When Ba1 Lu2 O3 in #164 is calculated with HSEsol+SOC, the density of electronic states g(E) within roughly 0.2 eV on either side of the Fermi level is 0.193 states/eV per atom, the Hill shear modulus is 66.42 GPa, the VRH Young's modulus is 153.5 GPa, the C11 is 147.2 GPa, the C12 is 10.86 GPa and the C13 is 48.51 GPa.